Crystal & Symmetry & Method & Atomic volume [A^3/atom] \\
\hline
Pb3Pt2S4Se & Cm & DFT (PBE) & 23.0 \\